DFT results

Calculations on Si: silicon with 2 Al and 1 P added, and 4 Si removed, in charge state −2, structure 1ee4a6 with r2SCAN yield an energy relative to the initial configuration of -0.62 eV.

Calculations on HfO2: monoclinic HfO2 with 1 N and 1 O added, in charge state −1, structure a0283b with PBEsol yield an energy relative to the initial configuration of -2.32 eV.

Calculations on the defect complex in GaN formed by adding 1 C and 1 O and removing 1 N (charge state +2, configuration 170041) with r2SCAN yield an energy relative to the initial configuration of -1.47 eV.